DFT results

Compound; Symmetry; System; Method; Remark; Result
Sn₂SiGeO₈; P1; -; r²SCAN; -; formation enthalpy -1.90 eV atom⁻¹
Cd₃ZnSe₄; Cm; (010) face, 10.5 Å thick layer; rSCAN; -; ionization potential (IP) 6.09 eV
NiAl₂; Immm; (001) face, 12.0 Å thick layer; GGA-PBE; -; surface energy 1.56 J/m^2
K2NiF4-type Ba2RuO4; I4/mmm; (001) surface, 20.4 Å film; GGA-PBE; -; workfunction 1.99 eV
BiScSTe₂; R3m; freestanding sheet, 1L nanosheet; PBE+D3(BJ); -; electron effective mass m* 0.15 m_e
Sn7Ge; P-43m; -; GFN1-xTB (tight binding); -; "transverse sound velocity v_t of the polycrystalline aggregate 1.698 km/s; Debye temperature derived from elastic moduli 178.4 K"
CsI3; Pnma; (001) surface, 10.5 Å film; HSE; -; conduction band minimum below the vacuum level 3.94 eV
Ni; -; (112̄0) surface slab, film thickness ~8 Å; GGA-PBE; -; "density of states within about 0.2 eV of the Fermi energy 1.688 states/eV per atom; electron spin polarization in an energy window around E_F -81.75 %; highest spin moment of any atom 0.771 μB"
Na₂LiSbO₄; P6̄m2; neutral Na on the Li site, (0001) biaxial strain ε = -1% (indexed on the ordered crystal's axes), 32 atoms per cell; HSE; -; theoretical highest occupied to lowest unoccupied eigenvalue gap 0.000 eV
Cs₃GaCl₆; Fm3̄m; -; WC; -; volume 33.1 Å³ per atom
1T-SnSSe; -; freestanding sheet, 1L nanosheet; PBE+D3; doubtful; ionization potential (IP) 6.33 eV
Hf₂SiGeO₈; P1̄; -; GGA-PBE; -; electron effective mass m* 0.60 m_e